Computed values

At the r2SCAN+rVV10 on rescaled rev-vdW-DF2 geometries level, one O atom replacing one Si atom 2.7 Å under the Si-terminated (011) face of IrSi (axes b < a < c, O relaxes off the site) (remark: the same calculation in rev-vdW-DF2 missed its lab check on pure metals) shows a ΔE for host + H$_2$O(g) → host with O replacing one Si + H$_2$(g) + Si(s) of 5.30 eV and an energy change on moving the impurity to this site from an equivalent site 4.5 Å below the surface of 0.27 eV.
According to BEEF-vdW on rescaled rev-vdW-DF2 geometries, the Al/Co-terminated (110) face of CoAl with one indium atom substituted at a top-layer aluminum site (remark: the same calculation in rev-vdW-DF2 missed its lab check on pure metals) has an In-on-Al defect formation energy E$_f$ (chemical potentials: gas-phase InH$_3$ − 3/2 H$_2$ for In, elemental solid for Al) of -1.51 eV and an energy change on moving the impurity to this site from an equivalent site 4.1 Å below the surface of -1.77 eV.
According to rev-vdW-DF2, Mo in place of one Al atom 2.4 Å below the Al(111) surface (remark: this method missed its lab check on pure metals) has a Mo-for-Al substitution energy vs. solid molybdenum and aluminum of -0.46 eV and an energy change on moving the impurity to this site from an equivalent site 4.7 Å below the surface of 0.40 eV.
According to r2SCAN+rVV10 on rescaled rev-vdW-DF2 geometries, one Ga atom replacing one Al atom 1.1 Å under the Al-terminated (110) face of Al$_3$Ta (remark: the same calculation in rev-vdW-DF2 missed its lab check on pure metals) has a Ga-on-Al defect formation energy E$_f$ (chemical potentials: gas-phase GaH$_3$ − 3/2 H$_2$ for Ga, elemental solid for Al) of -1.49 eV and an energy change on moving the impurity to this site from an equivalent site 4.0 Å below the surface of 0.01 eV.
At the BEEF-vdW on rescaled rev-vdW-DF2 geometries level, substitutional Sb at a site 5.2 Å below the Rh(110) surface (remark: the same calculation in rev-vdW-DF2 missed its lab check on pure metals) shows a Sb-on-Rh defect formation energy E$_f$ (chemical potentials: gas-phase SbH$_3$ − 3/2 H$_2$ for Sb, elemental solid for Rh) of -1.87 eV.
According to r2SCAN+rVV10 on rescaled rev-vdW-DF2 geometries, Si substituting for one Ir atom 4.6 Å beneath the stepped Ir(211) surface (remark: the same calculation in rev-vdW-DF2 missed its lab check on pure metals) has a Si-for-Ir substitution energy vs. solid silicon and iridium of -0.29 eV.
At the RPBE on rescaled rev-vdW-DF2 geometries level, P in place of one N atom in the top plane of the TiN(100) surface (P relaxes off the site) (remark: the same calculation in rev-vdW-DF2 missed its lab check on pure metals) shows a substitution energy (P taken from gaseous PH3 minus 3/2 H2, N returned to gaseous NH3 minus 3/2 H2) of -0.39 eV and an energy change on moving the impurity to this site from an equivalent site 4.3 Å below the surface of -3.51 eV.
According to PBEsol on r2SCAN geometries, Ir at an Ti site in a-Ti$_{42}$C$_{17}$N$_{41}$ (mean over sites) (remark: not checked against measurements; a learned potential made the glass) has a formation energy of the substitutional atom, bulk Ir and Ti references of 4.13 eV.
According to RPBE on r2SCAN geometries, Pd at an Ta site in a-Ta$_{50}$Si$_{20}$N$_{30}$ (mean over sites) (remark: not checked against measurements; a learned potential made the glass) has a formation energy of the substitutional atom, bulk Pd and Ta references of 0.90 eV.
According to BEEF-vdW on rescaled rev-vdW-DF2 geometries, Hf in place of one Si atom 4.4 Å below the Si-terminated tetragonal WSi2(112) surface (remark: the same calculation in rev-vdW-DF2 missed its lab check on pure metals) has a Hf-for-Si substitution energy vs. solid hafnium and silicon of 1.31 eV.
According to r2SCAN, Y at an Ta site in a-Ru$_{50}$Ta$_{50}$ (mean over sites) (remark: not checked against measurements; a learned potential made the glass; only 2 sites gave a value) has a formation energy of the substitutional atom, bulk Y and Ta references of 0.84 eV.
According to RPBE on rescaled rev-vdW-DF2 geometries, Br in place of one Si atom 0.6 Å below the Co/Si-terminated CoSi(100) surface (Br relaxes off the site) (remark: the same calculation in rev-vdW-DF2 missed its lab check on pure metals; the clean slab may be magnetic) has an energy to replace one silicon atom with bromine, referred to gaseous HBr less half a molecule of H$_2$ and to solid silicon of 1.28 eV.
According to RPBE on r2SCAN geometries, Al at an Ta site in a-Ta$_2$N (mean over sites) (remark: not checked against measurements; a learned potential made the glass) has a formation energy of the substitutional atom, bulk Al and Ta references of 0.53 eV.
According to r2SCAN, Cu at an W site in a-WN (mean over sites) (remark: not checked against measurements; a learned potential made the glass) has a formation energy of the substitutional atom, bulk Cu and W references of 1.07 eV.
At the RPBE on rescaled rev-vdW-DF2 geometries level, the δ-Ni$_2$Si(100) slab in which one Ni atom 3.8 Å below the Ni-terminated surface is replaced by Sn (axes b < a < c, Sn relaxes off the site) (remark: the same calculation in rev-vdW-DF2 missed its lab check on pure metals; the clean slab may be magnetic; a host atom moved far off its site) shows a substitution energy (Sn taken from solid α-Sn, Ni returned to ferromagnetic solid Ni) of 2.57 eV.
According to rev-vdW-DF2, a single Pt-for-Si substitution 2.5 Å under the mixed Ni–Si termination of NiSi(111) (axes b < a < c) (remark: this method missed its lab check on pure metals) has a Pt-for-Si substitution energy vs. solid platinum and silicon of 1.10 eV and an energy change on moving the impurity to this site from an equivalent site 4.9 Å below the surface of -0.30 eV.
At the r2SCAN+rVV10 on rescaled rev-vdW-DF2 geometries level, B_Mo defect at a depth of 0.1 Å in Mo/Si-terminated tetragonal MoSi$_2$(110) (B relaxes off the site) (remark: the same calculation in rev-vdW-DF2 missed its lab check on pure metals) shows a B-on-Mo defect formation energy E$_f$ (chemical potentials: gas-phase BH$_3$ − 3/2 H$_2$ for B, elemental solid for Mo) of 1.65 eV.
At the RPBE on rescaled rev-vdW-DF2 geometries level, Hf in place of one Pt atom 1.0 Å below the Si-terminated PtSi(011) surface (axes b < a < c) (remark: the same calculation in rev-vdW-DF2 missed its lab check on pure metals) shows a Hf-for-Pt substitution energy vs. solid hafnium and platinum of 0.88 eV and an energy change on moving the impurity to this site from an equivalent site 4.0 Å below the surface of 0.11 eV.
According to RPBE on rescaled rev-vdW-DF2 geometries, O in place of one Ni atom 4.2 Å below the Al/Ni-terminated NiAl(110) surface (O relaxes off the site) (remark: the same calculation in rev-vdW-DF2 missed its lab check on pure metals) has an energy of substituting oxygen from gaseous H$_2$O less H$_2$ for nickel, with the removed atom going to ferromagnetic solid nickel of 1.70 eV.
At the r2SCAN+rVV10 on rescaled rev-vdW-DF2 geometries level, the Al/Sc-terminated (111) face of Al$_3$Sc with one nickel atom substituted at a top-layer aluminum site (Ni relaxes off the site) (remark: the same calculation in rev-vdW-DF2 missed its lab check on pure metals) shows an energy change on replacing one Al with Ni (solid Al and ferromagnetic solid Ni reservoirs) of 0.33 eV and an energy change on moving the impurity to this site from an equivalent site 4.9 Å below the surface of 0.18 eV.
At the r2SCAN+rVV10 on rescaled rev-vdW-DF2 geometries level, one Ga atom replacing one Si atom 4.6 Å under the Si-terminated (111) face of NiSi$_2$ (remark: the same calculation in rev-vdW-DF2 missed its lab check on pure metals) shows a Ga-on-Si defect formation energy E$_f$ (chemical potentials: gas-phase GaH$_3$ − 3/2 H$_2$ for Ga, elemental solid for Si) of -1.86 eV.
According to BEEF-vdW on rescaled rev-vdW-DF2 geometries, one Br atom replacing one Al atom 5.4 Å under the Al-terminated (110) face of Al$_3$Ti (remark: the same calculation in rev-vdW-DF2 missed its lab check on pure metals) has an energy to replace one aluminum atom with bromine, referred to gaseous HBr less half a molecule of H$_2$ and to solid aluminum of 2.31 eV.
According to rev-vdW-DF2, Br in place of one Si atom 0.4 Å below the Sc-terminated ScSi(010) surface (axes c < a < b, Br relaxes off the site) (remark: this method missed its lab check on pure metals) has an energy to replace one silicon atom with bromine, referred to gaseous HBr less half a molecule of H$_2$ and to solid silicon of -1.42 eV and an energy change on moving the impurity to this site from an equivalent site 5.4 Å below the surface of -2.71 eV.
According to PBEsol on r2SCAN geometries, Ag on W's site in amorphous Ta40W35Si25 (mean over sites) (remark: not checked against measurements; a learned potential made the glass; only 2 sites gave a value) has a formation energy of the substitutional atom, bulk Ag and W references of 0.97 eV.